DFT results

At the PET-MAD-S 1.6 (machine-learned potential) level, a substitutional indium impurity at the tin site (In(Sn)) (next to 2 Au and 4 Cu) in AuCu₃Sn₄ (P2/m, No. 10) (sublattice concentration 1/16) shows a substitution energy E_sub of -0.13 eV.